Simulation summary

crystal	space group	system	method	remark	result
α-quartz silicon dioxide	P3_221, #154	carbon–gallium complex (CSi–GaSi), charge -1, C1 symmetry, local vibrational mode: the 3rd highest of 5, in a phonon gap	r²SCAN	its lab check passed, but had no case like this	harmonic vibrational frequency 950 cm⁻¹; ω_harm (¹²C → ¹³C at the defect's C) 939 cm⁻¹; harmonic vibrational frequency with ¹⁸O substituted for ¹⁶O at an O site 1.43 Å from the defect C atom 931 cm⁻¹
OH-covered monoclinic HfO2(-111) (2.3 terminal OH nm⁻², 2.3 bridging OH nm⁻²)	-	gain peak (mostly the O-H stretch of hydrogen-bonded OH bonded to two Hf; the higher in wavenumber of 2 such) in the infrared difference spectrum (after less before, reacting groups only, field normal to the surface, 20 cm-1 line width) of the step O-H* + MoO2Cl2 → O-MoO2Cl* + HCl, 1.3 nm² cell	r²SCAN+rVV10	such values missed their lab check in r2SCAN+rVV10; the product may have lower forms	harmonic frequency 3670 cm⁻¹
beta-trisilicon tetranitride	P6_3/m, #176	carbon–phosphorus complex (CSi–PSi), charge -1, C1 symmetry, local vibrational mode: the 4th highest of 5, in a phonon gap	r²SCAN	its lab check passed, but had no case like this	harmonic vibrational frequency 784 cm⁻¹; ω_harm (¹²C → ¹³C at the defect's C) 784 cm⁻¹
monoclinic zirconium oxide	-	carbon–silicon complex (CO–SiZr), charge +4, at a 3-fold site of O, C1 symmetry, local vibrational mode: the 3rd highest of 3	HSE06 at r²SCAN's lattice	its lab check passed, but had no case like this	harmonic vibrational frequency 878 cm⁻¹
hydroxylated bixbyite In2O3(111) surface with 3.4 bridging OH/nm²	-	band of the O-H stretch of OH bonded to three In (3 modes per cell), 1.8 nm² cell	GGA-PBEsol	such values missed their lab check in r2SCAN+rVV10	intensity-weighted centroid of the harmonic frequencies 3687 cm⁻¹
clean, 2×1-reconstructed (001) face of silicon	-	band of the umbrella of GeH3 bonded to Ge (one mode per cell) at the reacting site after the step GeH4(g) → GeH3* + H* (at neighbouring atoms of two dimers in one row (bare Ge and bare Ge)), 2.4 nm² cell	r²SCAN+rVV10	the product may have lower forms	harmonic frequency 763 cm⁻¹; harmonic vibrational frequency upon H-to-D isotopic substitution 548 cm⁻¹
Ge(100)-(2×1), with one H on each dimer atom	-	gain peak (mostly the rock of CH3 bonded to N; the highest in wavenumber of 3 such) in the infrared difference spectrum (after less before, reacting groups only, field normal to the surface, 20 cm-1 line width) of the step Ge-H* + Hf(NMe2)4 → Ge-Hf(NMe2)3* + HNMe2, 1.3 nm² cell	r²SCAN+rVV10	the product may have lower forms	harmonic frequency 1287 cm⁻¹
zinc-blende SiGe	-	phosphorus–hydrogen complex (P_Si–H_i), an ordered alloy, charge 0, C3v symmetry, local vibrational mode: the 2nd highest of 2, a bend or wag of H across its bond to P, 2-fold degenerate	RPBE at r²SCAN's lattice	may depend on the cell's size and k-points	harmonic vibrational frequency 841 cm⁻¹
hydroxylated (0001) surface of α-Al2O3 at a bridging OH coverage of 15.3 nm⁻²	-	band of the O-H stretch of hydrogen-bonded OH bonded to two Al (one mode per cell) at the reacting site before the step O-H* + MoF6 → O-MoF5* + HF, 1.4 nm² cell	r²SCAN+rVV10	such values missed their lab check in r2SCAN+rVV10	harmonic frequency 3584 cm⁻¹; harmonic vibrational frequency upon H-to-D isotopic substitution 2609 cm⁻¹
4H-carborundum	P6_3mc, #186	aluminum–hydrogen complex (Al_Si–H_i), 4H polytype, charge 0, Cs symmetry, local vibrational mode: the 3rd highest of 4, mostly of atoms other than the defect's H and Al, in a phonon gap	RPBE at r²SCAN's lattice	its lab check passed, but had no case like this	harmonic vibrational frequency 718 cm⁻¹
gaseous MoO2S	-	name: dioxosulfidomolybdenum	ωB97X-D3(BJ)	-	harmonic frequency 1 of 6 (lowest to highest) 203 cm⁻¹; harmonic frequency 2 of 6 (lowest to highest) 252 cm⁻¹; harmonic frequency 3 of 6 (lowest to highest) 337 cm⁻¹; harmonic frequency 4 of 6 (lowest to highest) 590 cm⁻¹; harmonic frequency 5 of 6 (lowest to highest) 1016 cm⁻¹; harmonic frequency 6 of 6 (lowest to highest) 1058 cm⁻¹
clean Si0.75Ge0.25(001)-2×1	-	band of the rock of SiH2 bonded to Si (mixed with the wag of SiH2 bonded to Si; one mode per cell) at the reacting site after the step Si2H6(g) → Si2H5* + H* (at the two atoms of one dimer (bare Si and bare Si)), 2.4 nm² cell	rev-vdW-DF2	the product may have lower forms	harmonic frequency 495 cm⁻¹
Ru(0001) (clean)	-	band of the skeletal bend at B bonded to two F and Ru (mixed with the skeletal bend at Ru bonded to B and 9 Ru; the lower in wavenumber of 2 such; one mode per cell) at the reacting site before the step F* + BF2* → BF3 (earlier: BF3 dissociates at its bond to F), 1.0 nm² cell	r²SCAN+rVV10	such values missed their lab check in r2SCAN+rVV10	harmonic frequency 428 cm⁻¹
2H-tungsten(IV) selenide	-	hydrogen–hydrogen complex (H_i–H_i), 2H polytype, at the measured lattice, charge 0, Ci but nearly C2h symmetry, local vibrational mode: the 3rd highest of 5, mainly a rattling of the whole H2 molecule	GGA-PBEsol	-	harmonic vibrational frequency 616 cm⁻¹
magnesia	Fm-3m, #225	boron–sodium complex (BMg–NaMg), charge 0, Cs symmetry, local vibrational mode: the highest of 4	r²SCAN	its lab check passed, but had no case like this	harmonic vibrational frequency 1188 cm⁻¹; harmonic vibrational frequency with the defect's ¹¹B replaced by ¹⁰B 1232 cm⁻¹
gaseous BrF3	-	name: bromine trifluoride	ωB97X-D3(BJ)	-	harmonic frequency 1 of 6 (lowest to highest) 252 cm⁻¹; harmonic frequency 2 of 6 (lowest to highest) 259 cm⁻¹; harmonic frequency 3 of 6 (lowest to highest) 375 cm⁻¹; harmonic frequency 4 of 6 (lowest to highest) 577 cm⁻¹; harmonic frequency 5 of 6 (lowest to highest) 630 cm⁻¹; harmonic frequency 6 of 6 (lowest to highest) 719 cm⁻¹
indium gallium zinc oxide	P2/m, #10	nitrogen–silicon complex (NO–SiGa), Ga and Zn ordered in rows, charge +1, C1 symmetry, local vibrational mode: the 4th highest of 4	r²SCAN	its lab check passed, but had no case like this	harmonic vibrational frequency 759 cm⁻¹; harmonic wavenumber for ²⁸Si → ³⁰Si isotopic substitution at the Si atom of the defect 753 cm⁻¹; harmonic vibrational frequency with the defect's ¹⁴N replaced by ¹⁵N 753 cm⁻¹; harmonic vibrational frequency with ¹⁸O substituted for ¹⁶O at an O site 1.69 Å from the defect Si atom 737 cm⁻¹
gaseous LuH2⁻	-	singlet, anion of: lutetium dihydride	ωB97X-D3(BJ)	-	harmonic frequency 1 of 3 (lowest to highest) 349 cm⁻¹; harmonic frequency 2 of 3 (lowest to highest) 1253 cm⁻¹; harmonic frequency 3 of 3 (lowest to highest) 1322 cm⁻¹